We ran GGA-PBEsol on rhombohedral In4Sb3AsSn4S4 (space group R3m) and found that its density of states within about 0.4 eV of the Fermi energy is 0.110 states/eV per atom and its E_mix (ref. InSbSnS and InAsSnS, both R3m) is 1.737 meV per atom.
We ran r²SCAN on V_Te (q = 0) (site 1 of 2) in rhombohedral La8Ge3AsTe4 (space group R-3m) (32-atom host supercell) and found that its density of states within about 0.4 eV of the Fermi energy is 0.363 states/eV per atom.
We ran HSE06 on a neutral Hg-on-Zn antisite (site 2 of 6) in HgZn3S4 (space group R3m) (48-atom cell) and found that its calculated width of the largest electronic gap close to E_F is 1.358 eV and its calculated electronic gap between occupied and empty levels is 1.358 eV.
We ran TASK on a (0001) film of Li (about 15 Å thick, with Ag for the outermost Li) and found that its WF is 3.27 eV.
When V_La (q = 0) (next to 3 Pd) in tetragonal Pd5PtLa8 (space group I-4) (pure-element reservoirs, 28-atom supercell) is calculated with r2SCAN+SOC (remark: doubtful: it includes the strain energy of another functional's geometry), the formation energy is 1.84 eV.
We ran r²SCAN on a (1 1 0)-oriented surface of tetragonal Al2NiNb (space group P4/mmm) (6.0 Å thin film) and found that its average nearest-neighbor distance is 2.529 Å, its slab thickness d between the centres of the outermost atoms is 4.138 Å and its shortest interatomic contact is 2.391 Å.
We ran r²SCAN on monoclinic Ta3Li2N5 (space group C2/m) and found that its density of states within about 0.4 eV of the Fermi energy is 0.166 states/eV per atom.
When ScAg3P2O8 (space group C2/m) is calculated with vdW-DF-cx, the volume is 12.3 Å³ per atom.